Calculated properties

compound	symmetry	method	result
tetragonal Li2Mg3As2S	P4/mmm	r²SCAN+D3(BJ)	DOS within ~0.2 eV of EF 0.169 states/eV per atom
monoclinic ScV5Si5	C2/m	DFT (PBE)	E_form -0.6 eV/atom